DFT results

compound & system & theory & remark & result \\
\hline
a-InGaZnO$_4$ with 6.9 surface OH sites per nm² & band of the antisymmetric Sn-C stretch of CH3 bonded to Sn (2 modes per cell) at the reacting site before the step O-SnMe3* + H2O → O-SnMe2(OH)* + CH4 (earlier: SnMe4 binds at O-H and loses Me as CH4), slab model with a cell area of 1.2 nm² & rev-vdW-DF2 & one small patch, and a learned potential made the glass & mean length of the stretching bonds 2.155 Å \\
clean Mo(110) & band of the symmetric C-H stretch of CH3 bonded to three Mo (one mode per cell) at the reacting site after the step OMe* → O* + CH3* (earlier: OMe is adsorbed alone), slab model with a cell area of 1.1 nm² & PBEsol & the product may have lower forms & mean length of the stretching bonds 1.143 Å \\
hydroxylated α-Al2O3(0001), with 15.3 bridging OH per nm² & band of the antisymmetric Si-C stretch of CH3 bonded to Si (mixed with the Al-O stretch of OH bonded to two Al; rock of CH3 bonded to Si; 2 modes per cell) at the reacting site before the step O-SiMe3* + ZnEt2 → O-ZnEt* + SiMe3Et (earlier: SiMe3(NMe2) binds at O-H and loses NMe2 as HNMe2), 1.4 nm² cell & PBEsol & - & mean length of the stretching bonds 1.885 Å \\
SiO$_2$(101) (α-cristobalite, 4.9 single silanols/nm²) & band of the Hf-N stretch of NH2 bonded to Hf (mixed with the rock of NH2 bonded to Hf; one mode per cell) at the reacting site after the step O-HfI3* + NH3 → O-HfI2(NH2)* + HI (earlier: HfI4 binds at O-H and loses I as HI), slab model with a cell area of 1.6 nm² & rev-vdW-DF2 & the product may have lower forms & mean length of the stretching bonds 2.056 Å \\
Si(100)-(2×1) surface made up of H–Si–Si–OH dimers with all OH groups on one side of the row & band of the Mo-Cl stretch of Cl bonded to Mo (mixed with the skeletal bend at Mo bonded to Cl and three O; one mode per cell) at the reacting site before the step O-H* + O-MoO2Cl* → (O)2MoO2* + HCl (earlier: MoO2Cl2 binds at O-H and loses Cl as HCl), slab model with a cell area of 1.2 nm² & r2SCAN+rVV10 & - & mean length of the stretching bonds 2.255 Å; Cartesian force constant between the bond's two atoms (along the bond) 16.8 eV/Å²; share of the named motion in the band 77 % \\
hydroxylated ($\bar{1}$11) surface of monoclinic HfO$_2$ with 2.3 terminal OH/nm² and 2.3 bridging OH/nm² & band of the antisymmetric Hf-O stretch of O bonded to three Hf and Si (mixed with the skeletal bend at Si bonded to three Cl and two O; one mode per cell) at the reacting site after the step O-H* + SiCl4 → O-SiCl3* + HCl, slab model with a cell area of 1.3 nm² & rev-vdW-DF2 & the product may have lower forms & mean length of the stretching bonds 2.296 Å \\
amorphous Si3N4 with 4.3 NH2 and 4.3 NH per nm² & band of the antisymmetric C-H stretch of CH3 bonded to N (the highest in wavenumber of 3 such; 2 modes per cell) at the reacting site after the step N-H* + Hf(NMe2)4 → N-Hf(NMe2)3* + HNMe2, 1.2 nm² cell & r2SCAN+rVV10 & one small patch, and a learned potential made the glass; the product may have lower forms & mean length of the stretching bonds 1.090 Å; Cartesian force constant between the bond's two atoms (along the bond) 30.3 eV/Å² \\
clean Ru(0001) & band of the C-C stretch of CH bonded to two C and Co (mixed with the bend of CH bonded to two C and Co; the higher in wavenumber of 2 such; 2 modes per cell) at the reacting site after the step CoCp(CO)2 → Co(C5H5)(CO)* + CO*, slab model with a cell area of 1.0 nm² & rev-vdW-DF2 & the product may have lower forms & mean length of the stretching bonds 1.432 Å \\